Simulation summary

formula & space group & theory & result \\
\hline
Ni₁₅Mn₄Nb & P4/mmm & r²SCAN & Nb 4d electron count per atom (filled states) 4.4; niobium 4d band centre (filled states only, Fermi level at zero) -3.63 eV; Mn 3d electron count per atom (filled states) 5.7; manganese 3d band centre (filled states only, Fermi level at zero) -2.60 eV; Ni 3d electron count per atom (filled states) 8.8; nickel 3d band centre (filled states only, Fermi level at zero) -2.19 eV \\
Sr3BiAs & P21/c & r²SCAN+rVV10 & As 4p electron count per atom (filled states) 4.9; mean energy of the filled arsenic 4p states measured from the valence band edge -1.12 eV \\
CoCaSr₃O₆ & R3̄c & r²SCAN+U & Co 3d electron count per atom (filled states) 6.9; mean energy of the filled cobalt 3d states measured from the valence band edge -3.33 eV; O 2p electron count per atom (filled states) 5.2; mean energy of the filled oxygen 2p states measured from the valence band edge -1.67 eV \\
Zn₂Ni₃Ca & P6/mmm & r²SCAN & Ni 3d electron count per atom (filled states) 9.0; nickel 3d band centre (filled states only, Fermi level at zero) -1.57 eV; Zn 3d electron count per atom (filled states) 10; zinc 3d band centre (filled states only, Fermi level at zero) -7.40 eV \\
InZnPbBr₅ & C2/c & r²SCAN+rVV10 & Pb 6s electron count per atom (filled states) 2.0; mean energy of the filled lead 6s states measured from the valence band edge -6.67 eV; Pb 6p electron count per atom (filled states) 1.4; Zn 3d electron count per atom (filled states) 10; mean energy of the filled zinc 3d states measured from the valence band edge -6.13 eV; In 5s electron count per atom (filled states) 2.0 \\
Ni(NO₃)₂·6H₂O & P1̄ & r²SCAN+U+rVV10 & O 2p electron count per atom (filled states) 4.8; mean energy of the filled oxygen 2p states measured from the valence band edge -3.77 eV \\
La3WN5 & I4/mcm & r²SCAN & La 5d electron count per atom (filled states) 1.4; mean energy of the filled lanthanum 5d states measured from the valence band edge -2.87 eV; La 4f electron count per atom (filled states) 0.2; mean energy of the filled lanthanum 4f states measured from the valence band edge -1.76 eV; W 5d electron count per atom (filled states) 3.5; mean energy of the filled tungsten 5d states measured from the valence band edge -4.52 eV \\
Ni2VTe2Se & P21/m & r²SCAN+rVV10 & Te 5p electron count per atom (filled states) 4.3; tellurium 5p band centre (filled states only, Fermi level at zero) -3.50 eV; Se 4p electron count per atom (filled states) 4.5; selenium 4p band centre (filled states only, Fermi level at zero) -3.80 eV \\
Pt₆Ni₃LaCa₂ & R3̄m & r²SCAN & La 5d electron count per atom (filled states) 2.2; lanthanum 5d band centre (filled states only, Fermi level at zero) -3.30 eV; La 4f electron count per atom (filled states) 0.2; lanthanum 4f band centre (filled states only, Fermi level at zero) -2.17 eV; Ni 3d electron count per atom (filled states) 8.9; nickel 3d band centre (filled states only, Fermi level at zero) -1.54 eV \\
Ni₆OF₁₁ & P1 & r²SCAN+U & Ni 3d electron count per atom (filled states) 8.1; mean energy of the filled nickel 3d states measured from the valence band edge -2.10 eV; O 2p electron count per atom (filled states) 4.8; mean energy of the filled oxygen 2p states measured from the valence band edge -2.80 eV; F 2p electron count per atom (filled states) 5.7; mean energy of the filled fluorine 2p states measured from the valence band edge -3.60 eV \\
AuLa₆Si₂ & Immm & r²SCAN & Si 3p electron count per atom (filled states) 2.8; silicon 3p band centre (filled states only, Fermi level at zero) -2.15 eV \\
C₁₅H₁₄F₂N₂O & P2₁2₁2 & r²SCAN+rVV10 & C 2p electron count per atom (filled states) 2.7; mean energy of the filled carbon 2p states measured from the valence band edge -4.80 eV; H 1s electron count per atom (filled states) 0.7; mean energy of the filled hydrogen 1s states measured from the valence band edge -5.83 eV; O 2p electron count per atom (filled states) 4.8; mean energy of the filled oxygen 2p states measured from the valence band edge -2.82 eV \\
GaZn₂CuSe₄ & R3m & r²SCAN & Ga 4p electron count per atom (filled states) 1.6; Se 4p electron count per atom (filled states) 4.8; selenium 4p band centre (filled states only, Fermi level at zero) -4.41 eV \\
AgHfO(PO4) & C2/c & r²SCAN & Ag 4d electron count per atom (filled states) 9.9; mean energy of the filled silver 4d states measured from the valence band edge -1.32 eV; Hf 5d electron count per atom (filled states) 1.7; mean energy of the filled hafnium 5d states measured from the valence band edge -4.44 eV; P 3p electron count per atom (filled states) 1.0; mean energy of the filled phosphorus 3p states measured from the valence band edge -6.42 eV \\
BiCa₃Te & Cmce & r²SCAN+rVV10 & Bi 6s electron count per atom (filled states) 1.8; mean energy of the filled bismuth 6s states measured from the valence band edge -10.78 eV; Bi 6p electron count per atom (filled states) 4.9; mean energy of the filled bismuth 6p states measured from the valence band edge -2.15 eV; Te 5s electron count per atom (filled states) 1.9; mean energy of the filled tellurium 5s states measured from the valence band edge -12.21 eV \\
Fe₄MnVSi₂ & R3̄m & r²SCAN & Si 3p electron count per atom (filled states) 3.1; silicon 3p band centre (filled states only, Fermi level at zero) -5.01 eV \\